formula  system  theory  remark  E_onset (O K-edge, σ = 0.25 Mb) [eV]  O K-edge XAS centroid (528–548 eV) [eV]  energy position of peak 1 of 4 in the O K-edge X-ray absorption near-edge structure [eV]  E_peak (O K-edge XAS, 2nd of 4 peaks) [eV]  O K-edge XAS peak energy E_peak (3rd of 4) [eV]  energy of the 4th of 4 peaks in the oxygen K-edge X-ray absorption spectrum [eV]
low-density a-InGaZnO₄ model with ρ = 4.75 g·cm⁻³  O atom (neighbours Ga at 1.84 Å (which has 4 O), In at 2.09 Å (4 O), In at 2.14 Å (5 O); 2.75 Å from the defect) at an O vacancy (charge +2; the missing O was bonded to 2 In and 1 Ga; nearest metals In at 2.1 Å, In at 2.3 Å, Ga at 2.7 Å, Ga at 3.3 Å and Ga at 3.9 Å), broadening width 1 eV, energies corrected to reproduce the experimental peak in ZnO  LAK with a full core hole on r2SCAN geometries  such values missed their lab check; a learned potential made the glass  531.42  538.27  533.6  536.2  537.7  547.3